First-principles data

- (N2)_i in amorphous In–Ga–Zn–O (In:Ga:Zn = 2:2:1), E_F = E_CBM, with respect to N2(g): DD-PBE0 (remark: a learned potential made the glass; not checked against measurements; without dispersion) site-to-site spread (1σ) in formation energy next to voids for charge state 0 0.54 eV
- an interstitial N2 molecule in amorphous In-Ga-Zn oxide (In:Ga:Zn = 1:3:2), Fermi level at the conduction band minimum, against N2 gas: DD-PBE0 (remark: a learned potential made the glass; not checked against measurements; without dispersion) site-to-site spread (1σ) in formation energy next to voids for charge state 0 0.32 eV
- one added water molecule (whole or as two hydroxyls) in amorphous In-Ga-Zn oxide (In:Ga:Zn = 3:2:1), Fermi level at the conduction band minimum, against water vapour: DFT-r2SCAN (remark: a learned potential made the glass; not checked against measurements, and a related check on crystals missed; without dispersion) standard deviation over sites beside voids of the formation energy (charge 0, as two hydroxyls) 0.39 eV, standard deviation over sites beside voids of the formation energy (charge 0, as a whole molecule) 0.21 eV
- single N2 molecule in an interstitial position in amorphous Ga2O3, E_F = E_CBM, with respect to N2(g): DFT-r2SCAN (remark: a learned potential made the glass; not checked against measurements; without dispersion) site-to-site spread (1σ) in formation energy next to voids for charge state 0 0.57 eV
- an interstitial N2 molecule in amorphous In-Ga oxide (In:Ga = 1:5), Fermi level at the conduction band minimum, against N2 gas: DFT-r2SCAN (remark: a learned potential made the glass; not checked against measurements; without dispersion) site-to-site spread (1σ) in formation energy next to voids for charge state 0 0.35 eV
- interstitial O2 in low-density a-InGaZnO4 (5.24 g/cm³), E_F = E_CBM, with respect to O2(g): DFT-HSE06 (remark: a learned potential made the glass; not checked against measurements, and a related check on crystals missed; without dispersion) site-to-site spread (1σ) in formation energy next to voids for charge state 0 0.12 eV, site-to-site spread (1σ) in formation energy next to voids for charge state -1 0.30 eV, site-to-site spread (1σ) in formation energy next to voids for charge state -2 0.39 eV
- one added water molecule (whole or as two hydroxyls) in amorphous In-Zn oxide (In:Zn = 5:1), Fermi level at the conduction band minimum, against water vapour: DFT-r2SCAN (remark: a learned potential made the glass; not checked against measurements, and a related check on crystals missed; without dispersion) standard deviation over sites beside voids of the formation energy (charge 0, as two hydroxyls) 0.31 eV, standard deviation over sites beside voids of the formation energy (charge 0, as a whole molecule) 0.41 eV
- (N2)_i in amorphous In–Ga–Zn–O (In:Ga:Zn = 5:1:6), E_F = E_CBM, with respect to N2(g): DD-PBE0 (remark: a learned potential made the glass; not checked against measurements; without dispersion) site-to-site spread (1σ) in formation energy next to voids for charge state 0 0.30 eV
- (H2)_i in amorphous In–Ga–Zn–O (In:Ga:Zn = 10:1:1), E_F = E_CBM, with respect to H2(g): DFT-HSE06 (remark: a learned potential made the glass; not checked against measurements) std. dev. of E_form among sites neighboring voids where H2 does not dissociate (charge 0) 0.16 eV
- an interstitial N2 molecule in amorphous In-Zn oxide (In:Zn = 1:5), Fermi level at the conduction band minimum, against N2 gas: DFT-r2SCAN (remark: a learned potential made the glass; not checked against measurements; without dispersion) site-to-site spread (1σ) in formation energy next to voids for charge state 0 0.41 eV
- H2O/2OH defect from one additional water molecule in amorphous In-Ga-Zn-O (cation composition 1:2:1), Fermi level at the conduction band minimum, against water vapour: HISS (remark: a learned potential made the glass; not checked against measurements, and a related check on crystals missed; without dispersion) standard deviation over sites beside voids of the formation energy (charge 0, as two hydroxyls) 0.37 eV, standard deviation over sites beside voids of the formation energy (charge 0, as a whole molecule) 0.20 eV
- interstitially incorporated O2 molecule in amorphous indium-gallium oxide (In:Ga molar ratio of 1:2), E_F = E_CBM, with respect to O2(g): HISS (remark: a learned potential made the glass; not checked against measurements, and a related check on crystals missed; without dispersion) site-to-site spread (1σ) in formation energy next to voids for charge state 0 0.36 eV, site-to-site spread (1σ) in formation energy next to voids for charge state -1 0.27 eV, site-to-site spread (1σ) in formation energy next to voids for charge state -2 0.39 eV
- interstitially incorporated H2 molecule in amorphous gallium-zinc oxide (Ga:Zn molar ratio of 1:2), E_F = E_CBM, with respect to H2(g): DFT-r2SCAN (remark: a learned potential made the glass; not checked against measurements) std. dev. of E_form among sites neighboring voids where H2 does not dissociate (charge 0) 0.08 eV
- (N2)_i in amorphous In–Ga–Zn–O (In:Ga:Zn = 5:1:3), E_F = E_CBM, with respect to N2(g): DD-PBE0 (remark: a learned potential made the glass; not checked against measurements; without dispersion) site-to-site spread (1σ) in formation energy next to voids for charge state 0 0.55 eV
- (N2)_i in amorphous In–Ga–Zn–O (In:Ga:Zn = 1:4:1), E_F = E_CBM, with respect to N2(g): HISS (remark: a learned potential made the glass; not checked against measurements; without dispersion) site-to-site spread (1σ) in formation energy next to voids for charge state 0 0.52 eV